Simulation summary

crystal & space group & case & functional & remark & result & experiment \\
\hline
the gas-phase dissociation PtBr2(CO)2 → PtBr2(CO) + CO & - & - & ωB97M-V//ωB97X-D3(BJ) & not checked against measurements & bond dissociation energy at 0 K 1.67 eV & - \\
TaNiGe & Pnma & crystal structure from r2SCAN, cell edges b, a, c in order of increasing length & LAK + Boltzmann transport with a constant mean free path & the same calculation in r2SCAN missed its lab check; a component's sign depends on the scattering that is assumed & ordinary weak-field Hall coefficient at 295 K (negative if electron-like) (field along a) 3.38 ×10⁻¹⁰ m³/C; ordinary weak-field Hall coefficient at 295 K (negative if electron-like) (field along b) 2.67 ×10⁻¹⁰ m³/C; ordinary weak-field Hall coefficient at 295 K (negative if electron-like) (field along c) 0.917 ×10⁻¹⁰ m³/C; ordinary weak-field Hall coefficient at 295 K (negative if electron-like) (averaged over directions) 2.32 ×10⁻¹⁰ m³/C & - \\
gaseous GaMe2(CF3) & - & name: dimethyl(trifluoromethyl)gallium & PBE0-D3(BJ)//ωB97X-D3(BJ) & - & vertical ionization energy 10.11 eV & - \\
gaseous FeCp(SiH3)(CO) & - & name: carbonyl(cyclopentadienyl)(silyl)iron & ωB97M-V//ωB97X-D3(BJ) & - & ground-state spin multiplicity 3 & - \\
Mo & Im$\bar{3}$m & - & GGA-PBEsol & - & cohesive energy 7.12 eV/atom & cohesive energy 157.3 kcal/mol, or 6.821 eV per atom (bcc, enthalpy of atomization) \\
C & Fd-3m & B migration by the vacancy mechanism, path: the lowest for long-range travel, on C's site, paired with a vacancy of C, charge -2 & HSE & the pair may not be bound; the same calculation in r2SCAN missed its lab check & lowest principal value of the saddle's elastic dipole less the ground state's orientation average (positive if it expands the crystal) -27.5 eV; middle principal value of the saddle's elastic dipole less the ground state's orientation average (positive if it expands the crystal) 8.7 eV; highest principal value of the saddle's elastic dipole less the ground state's orientation average (positive if it expands the crystal) 16.0 eV & - \\
bare C54-TiSi2(001) & - & surface Si atom (bonded to 2 Si and 3 Ti, and to N of the adsorbate; 0.1 Å below the adsorbate-free surface's top heavy atom; one of 2 alike) beside adsorbed atomic N, coverage 0.64 per nm² & r2SCAN ΔSCF on r2SCAN+rVV10 geometries & its lab check passed, but had no case like this; the thin slab distorts; the surface is metastable, as it has a lower form & core-level Si 2p3/2 binding energy (from the Fermi level, calibrated to one measured line) 99.54 eV; core-level Si 2p3/2 binding-energy shift (relative to the substrate's own line) 0.56 eV; initial-state part of the Si 2p3/2 shift (relative to the substrate's own line) 0.46 eV; final-state (screening) part of the Si 2p3/2 shift (relative to the substrate's own line) 0.10 eV & - \\
reaction O2* → 2 O* on Ru(0001) precovered with 2.0 tmm per nm² & - & 1.02 nm² cell, tmm: trimethylenemethane & harmonic transition-state theory on r2SCAN+rVV10//rev-vdW-DF2 & the same calculation in rev-vdW-DF2 missed its lab check on clean surfaces' barriers; an adsorbed state may be short-lived; it may split as it lands; no saddle, as the path falls straight to the products & log10 of the forward rate constant in s⁻¹ (200 °C) 13.0; log10 of the forward rate constant in s⁻¹ (300 °C) 13.1; log10 of the forward rate constant in s⁻¹ (400 °C) 13.0 & - \\
SrZrO$_{3}$ (perovskite) & - & (001) film coherently strained by -1% in plane, P21/m, pseudocubic frame with a ≤ b, monodomain at 0 K and fixed strain & r2SCAN+rVV10 with PBEsol's Born charges and ε∞ & not checked against measurements & permittivity between fields of ±1 MV/cm (normal to the film) 36.4; polarization induced by 1 MV/cm (normal to the film) 3.13 μC/cm²; energy density stored at 1 MV/cm (normal to the film) 1.55 J/cm³ & - \\
m-HfO$_{2}$ & - & H–Si complex (H$_\text{i}$–Si$_\text{Hf}$), charge -1, C1 symmetry, local vibrational mode: the 6th highest of 6, mainly a stretch of O-Si & r²SCAN & its lab check passed, but had no case like this; may lie within the host's longitudinal optical band & isotope shift of the harmonic wavenumber (³⁰Si in place of ²⁸Si at the defect's Si) -7.8 cm-1 & - \\
Si(100)-(2×1) saturated with coadsorbed NH$_{2}$ and H (one of each per dimer, NH$_{2}$ in a same-side arrangement along the row) & - & etch step (*Si)2(*SiH)Si(NH2) + H2O(g) + H2O(g) → (*Si)2(*SiH)Si(OH) + H2O(g) + NH3(g) (H2O replacing NH2, with a second H2O as the proton's relay), 1.18 nm² supercell & r2SCAN+rVV10 & not checked against measurements & co-adsorption energy of both molecules before reaction (negative if bound) -1.16 eV; reaction energy (from the separated reactants to the separated products) -0.43 eV; reaction energy (from the separated reactants to the adsorbed products, before desorption) -1.12 eV; desorption energy of both gaseous products 0.69 eV & - \\
N on O's site in amorphous InGaZnO4 of low density (5.24 g/cm³) & - & - & DD-PBE0 & a learned potential made the glass; not checked against measurements, and a related check on crystals missed; a single hole may be bound too weakly & standard deviation over sites of the effective correlation energy U 0.60 eV & - \\
Ti(NMe2)4 adsorbed on bare monoclinic ZrO2(-111) & - & undissociated, 0.75 molecules/nm² & ωB97M-V//r2SCAN+rVV10 & not checked against measurements & adsorption energy (negative if bound) -3.30 eV & - \\
indium gallium oxide (amorphous, 1 In per 1 Ga) & - & Ga atom (bonded to 4 O; 3.16 Å from the defect) at an O vacancy (charge +2; the missing O was bonded to 2 In and 1 Ga; nearest metals In at 2.1 Å, In at 2.7 Å, Ga at 3.0 Å, Ga at 3.1 Å and Ga at 3.2 Å) & LAK on r2SCAN geometries & such values missed their lab check; a learned potential made the glass; includes a lasting rearrangement of the glass & quadrupole coupling C_Q of ⁷¹Ga 12.4 MHz & - \\
indium zinc oxide (amorphous, 5 In per 1 Zn) & - & O atom (bonded to 3 In; 3.11 Å from the defect) at an O vacancy holding two H (charge 0; as two H on metals; the missing O was bonded to 4 In and 1 Zn; nearest metals Zn at 1.7 Å, In at 2.4 Å, In at 2.6 Å, In at 2.7 Å and In at 2.7 Å) & r²SCAN & not checked against measurements; a learned potential made the glass; with the core hole its sign may differ & initial-state O 1s binding-energy shift (relative to its element's mean in the defect-free film) -0.07 eV; initial-state O 1s binding-energy shift (relative to the same atom without the defect) 0.00 eV & - \\
Si→Al substitution (Si in place of Al) at the Σ3 (111)[1$\bar{1}$0] symmetric tilt GB in CsCl-structure RhAl & - & 1 solute atom per 0.61 nm² & GGA-PBEsol & not checked against measurements & segregation energy from a substitutional site in bulk RhAl (negative if bound) (most stable site) -0.61 eV & - \\